tetragonal Ba2TiSnO6 (P4/mmm), -1% (001) biaxial strain by AM05 => energy relative to the unstrained cell 3.042 meV/atom, mean in-plane stress, positive in tension -3.378 GPa
orthorhombic YSc2In2N5 (Imm2), +1% (001) biaxial strain by r²SCAN => energy relative to the unstrained cell 3.152 meV/atom, mean in-plane stress, positive in tension 3.966 GPa
monoclinic WMoN2 (C2/m), -1% uniaxial strain parallel to [010] by MACE-MPA-0 (machine-learned potential) => energy relative to the unstrained cell 1.777 meV/atom, uniaxial stress, positive in tension -5.780 GPa
Mg2Cd2I5Cl3, two-dimensional (2D) nanosheet, isotropic in-plane strain of +4% by MACE-MPA-0 (machine-learned potential) => energy relative to the unstrained cell 13.88 meV/atom, mean in-plane stress, positive in tension 0.937 N/m